{"compound": "NaBrCl2", "space_group": "P63/mmc", "method": "PBEsol", "atomic volume [Å3/atom]": 30.0}
{"compound": "HfSn3O8 (hafnium tin oxide)", "space_group": "Pmmm, orthorhombic", "method": "r²SCAN", "atomic volume [Å3/atom]": 12.2}
{"compound": "intermetallic TaVPt2Al2", "space_group": "P-4m2, tetragonal", "method": "BEEF-vdW", "atomic volume [Å3/atom]": 18.0}
{"compound": "Rb3K3OSe2", "space_group": "Fmm2, orthorhombic", "method": "HSE06", "atomic volume [Å3/atom]": 32.1}
{"compound": "Ra2AsI", "space_group": "R-3m, rhombohedral", "system": "-3% uniaxial strain along [11-20]", "method": "PBEsol", "atomic volume [Å3/atom]": 43.4}
{"compound": "V2Si (vanadium silicide)", "space_group": "I4/mcm, tetragonal", "method": "LDA", "atomic volume [Å3/atom]": 12.7}
{"compound": "Ca3CoC4 (calcium cobalt carbide)", "space_group": "C2/m, monoclinic", "system": "+1% biaxial strain in the (100) plane", "method": "PBEsol", "atomic volume [Å3/atom]": 15.0}
{"compound": "intermetallic Nb5Ag", "space_group": "Cmmm, orthorhombic", "system": "-1.5% uniaxial strain along [100]", "method": "HSE06", "atomic volume [Å3/atom]": 17.7}